Calculated properties

Q: What does PBEsol ΔSCF on r2SCAN+rVV10 geometries give for a surface Si atom (bonded to 2 Si, and to O and Cl of the adsorbate; 0.6 Å above the adsorbate-free surface's top heavy atom) beside intact adsorbed MoOCl4 on Si(100)-(2×1), with one H on each dimer atom (coverage 0.85 per nm²) (remark: its lab check passed, but had no case like this; partly dissociated, with a bond stretched by over 18%; at best metastable, as a reacted form is lower; a bond of the surface opens)?
A: The BE(Si 2p3/2) relative to E_vac of the surface prior to adsorption (single-line experimental calibration) is 105.68 eV and the EB(Si 2p3/2) − EB(substrate Si 2p3/2) is 1.69 eV.